Simulation summary

compound & symmetry & system & functional & remark & valence band maximum below the vacuum level [eV] \\
\hline
(100) CrCa$_2$N$_3$ surface & P$\bar{1}$, no. 2 & t$_{film}$ = 9.4 Å & r2SCAN & - & 2.63 \\
GeSiO4 & Pc & (010) surface, 21.2 Å film & LAK & - & 8.35 \\
(100) NiCu$_2$O$_3$ surface & Pmmn, no. 59 & t$_{film}$ = 3.9 Å & r2SCAN & not the ground state & 4.80 \\
(001) ZnSnGe$_2$O$_6$ surface & C2/c, no. 15 & t$_{film}$ = 10.6 Å & PBEsol & - & 5.93 \\